First-principles data

## unsupported 6-cation-layer HfO2 (001) slab cleaved from the monoclinic P21/c phase, 2×1 cell, bare, doped with 1 Al for Hf and 1 interstitial H per 53 Å² cell, dopants in the middle layers
PBEsol on r2SCAN+rVV10 geometries results
remark: not checked against measurements
E_sol (from α-Al2O3 and H2O, releasing m-HfO2): 0.820 eV per Al
vacuum-level step change abs(ΔE_vac(doped) − ΔE_vac(undoped)): 0.05 eV